NbIrZn (Cmcm)
functional: MACE-MPA-0 (machine-learned potential)
isotropic shear modulus μ (Hill approximation): 80.48 GPa
VRH Young's modulus: 210.3 GPa
Poisson's ratio ν_H in the Hill approximation: 0.307
isotropic aggregate V_P: 4.892 km/s
S-wave velocity of the polycrystalline material: 2.584 km/s
elastic Debye temperature θ_D: 340.6 K